Within LC-ωPBE-D3(BJ)/SMD//B3LYP-D4, the scission of the B–O bond in the borosilicate glass model cluster B(OH)₂-OSi(OH)₃ by aqueous HF₂⁻ (6 added explicit waters, c(etchant) = 1 mol/L, along the associative path) (remark: this method missed its lab check; in ωB97M-V/SMD it lies below a neighboring minimum, so is no barrier from that side) is found to have a Gibbs energy of the second transition state relative to the separated reactants (H transfer, 25 °C) of 14.2 kJ/mol.
Within PBE0-D3(BJ)/SMD//B3LYP-D4, the aqueous cleavage of the Si-P bond of SiH2(OH)-PH2 (a cluster model of phosphorus-doped silicon) by acid hydrolysis with H3O⁺ (adduct-free direct pathway, 1 M etchant, 3 added explicit waters) (remark: this method missed its lab check; no saddle was found, so a constrained structure stands in for it; probably too high, as the hydronium must stay beside the bond) is found to have a Gibbs energy of the second transition state relative to the separated reactants (Si-O forms, Si-P breaks and H transfer, 25 °C) of 62.3 kJ/mol.
the W-N bond-breaking reaction in wet etching of an oxidized tungsten nitride surface (modeled as the cluster WO₂(OH)-NHWO₂OH) by aqueous HF (with 3 extra explicit water molecules and 1 M etchant, route where the new group first attaches to the metal) was studied in ωB97M-V/C-PCM//B3LYP-D4 (remark: this method missed its lab check; in ωB97M-V/SMD it lies below a neighboring minimum, so is no barrier from that side; includes the metal's uptake of water; the metal may hold too few waters; forms with a further bridge, which can be much lower, were left out), where its Gibbs energy of the second transition state relative to the separated reactants (W-N breaks and H transfer, 25 °C) equals -63.9 kJ/mol.
F⁻-induced Si–O bond scission in Si(CH₃)F₂–OSiH₃ (low-k SiCOH cluster model) in aqueous solution (3 added explicit waters, c(etchant) = 1 mol/L, along the associative path) was studied in LC-ωPBE-D3(BJ)/SMD//B3LYP-D4 (remark: this method missed its lab check; no saddle was found, so a constrained structure stands in for it), where its Gibbs energy of the second transition state relative to the separated reactants (Si-O breaks, 25 °C) equals 85.3 kJ/mol.
Within PBE0-D3(BJ)/SMD//B3LYP-D4, the aqueous cleavage of the Sn-O bond of Sn(OH)₃-OIn(OH)₂(H₂O) (a cluster model of an oxide of In, Ga, Zn or Sn, such as IGZO or ITO) by HCl (extra explicit H2O: 3, etchant: 1 mol/L, preassociated, pathway: metal binds incoming ligand first) (remark: this method missed its lab check; includes the metal's uptake of water; the metal may hold too few waters; forms with a further bridge, which can be much lower, were left out) is found to have a Gibbs energy of the second transition state relative to the separated reactants (Sn-O breaks, 25 °C) of -80.3 kJ/mol and a Gibbs energy of the product complex relative to the separated reactants (25 °C) of -98.4 kJ/mol.